| Crystal | Case | Functional | Remark | Result |
|---|---|---|---|---|
| hydrogen interstitial (H_i) in amorphous Ga-Zn oxide with Ga:Zn = 1:5 | sample #5, 150 atoms | HISS + transition-state theory with r2SCAN prefactors | a learned potential made the glass; the activation energy is too high, to judge by measurements | log10 of the diffusivity's Arrhenius prefactor in cm²/s (charge +1, 100 to 400 °C) -0.3 |
| an O vacancy in amorphous In-Ga-Zn oxide (In:Ga:Zn = 1:1:4) | 156-atom sample no. 4 | r2SCAN + transition-state theory | a learned potential made the glass; not checked against measurements; corrected for the glass's own relaxation | log10 of the diffusivity's Arrhenius prefactor in cm²/s (charge +2, 100 to 400 °C) -1.0 |
| interstitial H in amorphous In-Zn oxide (In:Zn = 5:1) | 174-atom sample no. 4 | HISS + transition-state theory with r2SCAN prefactors | a learned potential made the glass; the activation energy is too high, to judge by measurements | log10 of the diffusivity's Arrhenius prefactor in cm²/s (charge +1, 100 to 400 °C) -0.5 |